Calculated properties

r²SCAN+rVV10 gives Ni2NaS3 [R-3m] a magnetic moment of 0.00 μB/atom. DFT-HSE06 gives SrBeGeO4 [P63] a formation energy per atom of -2.49 eV/atom. DFT-r2SCAN predicts that PbTl2Na [Fm-3m] has a ρ of 9.10 g/cc, a decomposition energy (negative if stable) of 25 meV/atom, an E_coh per atom of 2.13 eV/atom and a Fermi-level density of states of 0.54 per eV per atom. HSE06+D3 gives CdAsO2Cl [P1] a volume per atom of 17.7 A^3/atom. r²SCAN+rVV10 gives CdHgSrF6 [P-6] a formation energy per atom of -2.79 eV/atom. DFT-r2SCAN gives Na2HgSn [P63/mmc] a volume per atom of 27.2 A^3/atom. DFT-r2SCAN gives Ba2Rh3PtP4 [C222] a magnetic moment of 0.00 μB/atom. r²SCAN+rVV10 predicts that NbCu2TlS4 [Pbcm] has a formation energy per atom of -0.73 eV/atom. r²SCAN+rVV10 predicts that PtK2Br5 [Cmcm] has a volume per atom of 32.0 A^3/atom. DFT-r2SCAN gives ScIr3C [Pm-3m] a G of 77 GPa and a Young's modulus of elasticity of 212 GPa. DFT-r2SCAN predicts that Hg2CuTi-type AlMnTi2 has a formation energy per atom of -0.37 eV/atom. r²SCAN+rVV10 gives GdIBr [R3m] a magnetic moment of 2.67 μB/atom.